DFT results

TaNb3V2C3 in P3m1, neutral Va_{Ta}, pure-element reservoirs, 36-atom supercell by PBEsol -> formation enthalpy 5.04 eV
MgPbSSe in P-6m2, neutral Se_{Pb}, pure-element reservoirs, 32-atom supercell by optB88-vdW (remark: doubtful: it includes the strain energy of another functional's geometry) -> formation enthalpy 2.48 eV
ordered In0.875Ga0.125Se0.75S0.25 in Pm, neutral O_{i}, pure-element reservoirs, 32-atom supercell by HSE06+D3(BJ) (remark: doubtful: it includes the strain energy of another functional's geometry) -> formation enthalpy -2.30 eV
TlPdF3 in Pm-3m, neutral Va_{Tl}, pure-element reservoirs, 40-atom supercell by HSE06 (remark: doubtful: it includes the strain energy of another functional's geometry) -> formation enthalpy 1.42 eV
V3Au2 in I4/mmm, neutral antisite vanadium on the gold sublattice, Au-rich case, periodic cell with 25 atoms by PET-OMat-S (machine-learned potential) -> formation enthalpy 0.69 eV
Mg2OS in Pmmn, neutral S_{i}, pure-element reservoirs, 32-atom supercell by HSE06 (remark: doubtful: it includes the strain energy of another functional's geometry) -> formation enthalpy 2.59 eV
RhNiZn2 in P4/mmm, neutral Zn_{Rh}, pure-element reservoirs, 32-atom supercell by r2SCAN -> formation enthalpy 0.97 eV
digallium pentatelluride (Ga2Te5) in C2/m, neutral Te_{Ga}, Te-rich case, periodic cell with 35 atoms by rVV10 -> formation enthalpy 1.00 eV
TiWP2 in P-3m1, neutral Ti_{i}, pure-element reservoirs, 36-atom supercell by rVV10 (remark: doubtful: it includes the strain energy of another functional's geometry) -> formation enthalpy 4.00 eV
ordered Ta0.25Nb0.75P in P1, neutral Va_{Nb} (site 3 of 4), pure-element reservoirs, 32-atom supercell by PBEsol -> formation enthalpy 4.90 eV
AgGaBr2I2 in P1, neutral He_{i}, pure-element reservoirs, 30-atom supercell by PBEsol -> formation enthalpy 0.20 eV
K3SiF7 in P4/mbm, neutral Va_{F} (3-fold site), pure-element reservoirs, 44-atom supercell by PBEsol -> formation enthalpy 6.18 eV
cuprous chromite (CuCrO2) in C2/m, neutral H_{i}, pure-element reservoirs, 32-atom supercell by r2SCAN-L (remark: doubtful: it includes the strain energy of another functional's geometry) -> formation enthalpy 0.89 eV
Zr5N2 in P-1, neutral O_{i}, N-rich case, periodic cell with 28 atoms by HSE06 (remark: doubtful: it includes the strain energy of another functional's geometry) -> formation enthalpy -5.22 eV
Mo5RuPtAl in Pmm2, neutral H_{i}, pure-element reservoirs, 32-atom supercell by PBEsol -> formation enthalpy 0.39 eV
BaSrTe2 in R3m, neutral Te vacancy (site 2 of 2), 28-atom cell, from the pure elements by SOGGA (remark: doubtful: it includes the strain energy of another functional's geometry) -> formation enthalpy 3.84 eV
Ti4GaSiC2 in P-6m2, neutral Ti_{Ga}, pure-element reservoirs, 32-atom supercell by LDA (remark: doubtful: it includes the strain energy of another functional's geometry) -> formation enthalpy 1.56 eV
ordered Mg0.5Cd0.5S0.75Se0.25 in Cm, neutral Mg_{i}, pure-element reservoirs, 32-atom supercell by PET-OMat-S (machine-learned potential) -> formation enthalpy 1.14 eV
La5B2N4O2 in P-1, neutral Va_{La} (6-fold site), pure-element reservoirs, 26-atom supercell by LDA (remark: doubtful: it includes the strain energy of another functional's geometry) -> formation enthalpy 3.43 eV
ordered ScHf0.5Zr2Ti0.5 in P4/mmm, neutral Ti_{Sc} (next to 4 Ti and 8 Zr), pure-element reservoirs, 32-atom supercell by r2SCAN -> formation enthalpy 0.05 eV
ordered Mg0.25Cd0.75Te in I-42m, neutral Va_{Te}, pure-element reservoirs, 32-atom supercell by AM05 (remark: doubtful: it includes the strain energy of another functional's geometry) -> formation enthalpy 2.81 eV
Y2CuAl7 in P4mm, neutral Al-on-Y antisite (next to 16 Al), 30-atom cell, from the pure elements by r2SCAN -> formation enthalpy 3.15 eV
ScHfIrRh in F-43m, neutral Va_{Rh}, pure-element reservoirs, 32-atom supercell by r2SCAN -> formation enthalpy 1.39 eV
Ca5In in P4/mmm, neutral In interstitial, 24-atom cell, Ca-rich by PET-OMAD-S (machine-learned potential) -> formation enthalpy 1.21 eV
VPd2Zn in P4/mmm, neutral V vacancy, 32-atom cell, from the pure elements by r2SCAN+SOC (remark: doubtful: it includes the strain energy of another functional's geometry) -> formation enthalpy 2.03 eV
Mg2CrCo3S8 in R-3m, neutral Cr_{Co}, pure-element reservoirs, 28-atom supercell by HSE06 (remark: not the ground state; doubtful: it includes the strain energy of another functional's geometry) -> formation enthalpy -1.37 eV
Ta2W2Mo3P7 in P3m1, neutral Mo_{P} (site 4 of 7), pure-element reservoirs, 56-atom supercell by PBEsol -> formation enthalpy 5.35 eV
CaMnAsH in P4/nmm, neutral Va_{Ca}, pure-element reservoirs, 32-atom supercell by PBEsol -> formation enthalpy 4.12 eV
BaRhBiO6 in P312, neutral Ba_{i}, pure-element reservoirs, 27-atom supercell by r2SCAN+D3(BJ) -> formation enthalpy -4.71 eV
ordered HfS1.5Te0.5, neutral Va_{S} (site 1 of 3) in a sheet, pure-element reservoirs, 36-atom supercell by BEEF-vdW (remark: doubtful: it includes the strain energy of another functional's geometry) -> formation enthalpy 3.73 eV
Y3Pd8Cu in Cm, neutral C_{i}, pure-element reservoirs, 36-atom supercell by r2SCAN+SOC (remark: doubtful: it includes the strain energy of another functional's geometry) -> formation enthalpy 1.09 eV
MgY2GeO6 in R-3, neutral Ge_{Mg}, pure-element reservoirs, 40-atom supercell by SOGGA -> formation enthalpy 4.96 eV